- Ba2SnTiO6 (Fm-3m, cubic): GW (G0W0 from PBEsol) theoretical band gap 4.32 eV